DFT results

Q: What does rev-vdW-DF2 give for CH3(ads) on (Al,Sc)-terminated Al3Sc(111) with Cl preadsorbed at 8.6 nm⁻² (supercell area of 1.16 nm²)?
A: The Bader charge on the adsorbate (net) is -0.68 e, the ΔΦ_ads is -0.13 eV and the maximum harmonic vibrational wavenumber of the adsorbate is 3047 1/cm.

Task: estimate the PBEsol + Landauer transport result for Ru-site P in the Σ5 (210)/[001] symmetric tilt GB of RuAl with the CsCl structure (solute concentration per unit boundary area: 0.84 nm⁻²) (remark: the same calculation in r2SCAN missed its lab check on pure metals' clean boundaries; may not be converged).
Answer: change in specific resistance relative to the clean grain boundary 0.74 fΩ m², RA product 2.44 fΩ m², average electron reflection coefficient 76.5 % and Landauer conductance per unit area 0.3140 ×10¹⁵ S/m²

Task: estimate the r2SCAN result for near-interface Ga dangling bond (N3 backbonds) + SH, SiO2 on polar GaN (0.7 Å inside GaN from interface 1, SiO2/GaN on the (0001) Ga face) (remark: one site in one model; the site was built around H, so may be tight; a lower structure may be missing; the passivant also bonds to other atoms; a nearby site is lower; a lower state of another sort isn't counted; its depth differs with its charge; not checked against measurements).
Answer: SH removal energy to a free SH radical with E_F at the GaN valence-band maximum 1.75 eV

Task: estimate the PBEsol ΔSCF on r²SCAN+rVV10 geometries result for an O atom (in C3H10AlN2O; bonded to C and Al; accepting 2 H bonds from N) of the adsorbed product of the step N-AlMe(OiPr)* + N2H4 → N-Al(OiPr)(NHNH2)* + CH4 (earlier: AlMe2(OiPr) monomer binds at N-H and loses Me as CH4) on AlN(10-10) slab with each top Al terminated by a single NH2 and each top N by a single H (adsorbate coverage of 1.08 per nm²) (remark: not checked against measurements; the product may have lower forms).
Answer: O 1s core-level shift (CLS) referenced to the O with bonded neighbors C and Al in the free Me2Al(OiPr) molecule -1.66 eV

Task: estimate the r²SCAN ΔSCF on r²SCAN+rVV10 geometries result for a C atom (bonded to 2 H, C and Al; one of 2 alike) of intact adsorbed AlEt3 on clean (110)-oriented GaAs surface (adsorbate coverage of 0.74 per nm²) (remark: not checked against measurements; partly dissociated, with a bond stretched by over 18%).
Answer: XPS chemical shift of C 1s with respect to C bound to 2 H, C and Al in gaseous triethylaluminium -0.84 eV, initial-state contribution to the C 1s core-level shift relative to C bonded to 2 H, C and Al in gaseous AlEt3 0.67 eV and core-hole screening contribution to the C 1s BE shift, referenced to C bonded to 2 H, C and Al in gaseous Al(C2H5)3 -1.51 eV

Task: estimate the LDA on r²SCAN+rVV10 geometries result for a shorted capacitor of wurtzite Ga0.67Sc0.33N (0001) between B-ended TiB2(0001) electrodes (8 cation planes thick, ordered alloy with zigzag chains of the rarer cation, AlB2-type TiB2 strained to fit the film, single domain) (remark: not checked against measurements; the electrode is strained by up to 5.3%; an electrode reconstructed; an interface reacted).
Answer: electric field in the film perpendicular to the interfaces (positive in the polarisation direction) 4.7 MV/cm

Task: estimate the DD-r²SCAN result for a palladium atom occupying a zirconium lattice site in monoclinic O2Zr (spin magnetic moments of 1 and 0 μB in charge states -1 and -2, respectively, metastable in charge state -2) (remark: a lower electronic state was found; the host also self-traps holes; such values missed their lab check).
Answer: vertical emission energy for radiative capture of a hole by the defect in charge state -2 2.55 eV and vertical absorption energy for exciting a valence band electron to the defect at charge -1 4.68 eV

Q: What does rev-vdW-DF2 give for an ordered monolayer of the phosphonic acid C18H39O3P (R-PO(OH)2 → RPO3* + H2, R = octadecyl) on bare Ru(0001) (3.17 molecules per nm², 1 per cell) (remark: this kind of calculation missed its lab check; such tilts were far too large)?
A: The tilt angle of the tails relative to the surface normal is 57 deg.

Task: estimate the r2SCAN result for an O atom (bonded to 3 In and 1 Ga; 3.61 Å from the defect) at an O vacancy holding one H (charge +1; as H on metal; the missing O was bonded to 2 In and 2 Ga; nearest metals Ga at 1.6 Å, In at 2.2 Å, In at 2.3 Å, Ga at 2.6 Å and Ga at 3.6 Å) in amorphous oxide of In and Ga in the atomic ratio 1:1 (remark: such values missed their lab check; a learned potential made the glass).
Answer: nuclear quadrupole coupling constant C_Q of ¹⁷O -4.00 MHz and electric field gradient asymmetry parameter 0.41

Task: estimate the HSE06 result for Cd on Ga's site in CuAu-I ordered InGaAs2 [P-4m2] (an ordered alloy, in its lowest form at each charge) (remark: not checked against measurements).
Answer: Ω_rel for q = -1 with E_F at the valence-band maximum 10.1 Å³, relaxation volume of the defect with charge -1, electron chemical potential at the CBM -6.5 Å³, rate of change of the formation energy with equibiaxial tensile strain in (001), charge -1, Fermi level at the top of the valence band -21 meV/% and strain derivative of the defect formation energy, dE_f/dε, for uniaxial tensile stress along [100] (tetragonal cell axes), q = -1, E_F at the VBM -10 meV/%

Q: What does LAK on r²SCAN geometries give for an O atom (neighbours Zn at 1.97 Å (which has 4 O), In at 2.12 Å (6 O), In at 2.21 Å (6 O), In at 2.29 Å (3 O); 3.16 Å from the defect) at an O vacancy (charge 0; the missing O was bonded to 3 In; nearest metals In at 1.6 Å, In at 1.9 Å, In at 2.1 Å, In at 3.6 Å and In at 3.6 Å) in amorphous oxide of In and Zn in the atomic ratio 5:1 (remark: such values missed their lab check; a learned potential made the glass; the sign means little, as η is near 1)?
A: The nuclear quadrupole coupling constant C_Q of ¹⁷O is 1.91 MHz and the electric field gradient asymmetry parameter is 0.96.

Q: What does r2SCAN give for P on the W site at the coincidence interface between tetragonal WSi2(110) and N-terminated TiN(111) (one solute per 0.71 nm² of interface, lattice-matched at 4:9 surface cells with a 0.2° twist, mismatch strain of 1.2% and 0.4% taken up by TiN) (remark: not checked against measurements; an idealized interface, with no sites tried inside the TiN; may depend strongly on the coverage; the fracture surfaces are metastable)?
A: The surface segregation energy of a substitutional solute from bulk WSi2 onto the WSi2 fracture surface (< 0 when bound) is -8.14 eV.